When a neutral Sr vacancy (4-fold site) in Sr5BiAs2 [I4/mcm] (32-atom cell, from the pure elements) is calculated with GGA-PBEsol, the formation energy is 1.5 eV.
When a neutral Nb-on-Ru antisite defect in NbRuFePt [Pmmm] (32-atom cell, chemical potentials of the pure elements) is calculated with PET-OMat-S (machine-learned potential), the formation energy is 0.6 eV.
We ran r2SCAN+SOC on a neutral Pt vacancy defect (site 1 of 7) in Pt$_{11}$Al$_5$ [P2/m] (32-site supercell, μ_Pt at the Pt-rich limit) (remark: doubtful: it includes the strain energy of another functional's geometry) and found that its formation energy is 1.7 eV.
When a neutral S vacancy defect (site 4 of 7) in Mo$_3$Re$_2$S$_7$Te$_3$ [Cm] (30-atom cell, chemical potentials of the pure elements) is calculated with r2SCAN-L (remark: doubtful: it includes the strain energy of another functional's geometry), the formation energy is 2.1 eV.
We ran r²SCAN on the neutral Li interstitial in CdZn$_3$S$_3$Se [Amm2] (32-atom cell, chemical potentials of the pure elements) and found that its formation energy is 0.6 eV.
When a neutral Ca-on-Au antisite defect in CaAu$_2$In [Fm$\bar{3}$m] (32-atom cell, chemical potentials of the pure elements) is calculated with GGA-PBEsol (remark: doubtful), the formation energy is 0.4 eV.
We ran r2SCAN+rVV10 on a neutral Pd-on-Y antisite defect in Y$_3$PdIn$_2$Al$_3$ [P31m] (27-atom cell, chemical potentials of the pure elements) and found that its formation energy is 2.2 eV.
We ran r²SCAN on a neutral O interstitial in VMoIr6 [P-6m2] (24-atom cell, from the pure elements) and found that its formation energy is 1.7 eV.
When a neutral Ga vacancy defect (site 2 of 3) in Ga$_3$Al$_5$P$_7$As [R3m] (48-atom cell, chemical potentials of the pure elements) is calculated with MACE-MPA-0 (machine-learned potential), the formation energy is 3.3 eV.
When a neutral Zr-on-Ga antisite defect in Zr$_5$Ga$_2$Sb [Fmmm] (32-atom cell, chemical potentials of the pure elements) is calculated with r²SCAN, the formation energy is 2.1 eV.
We ran r2SCAN+SOC on a neutral La vacancy defect (site 1 of 3) in SrLa$_3$Au$_4$ [P4/mmm] (32-atom cell, chemical potentials of the pure elements) (remark: doubtful: it includes the strain energy of another functional's geometry) and found that its formation energy is 1.8 eV.
We ran r²SCAN on a neutral Si vacancy defect (site 3 of 5) in GeSi$_2$ [P$\bar{4}$m2] (48-site supercell, μ_Si at the Si-rich limit) and found that its formation energy is 3.3 eV.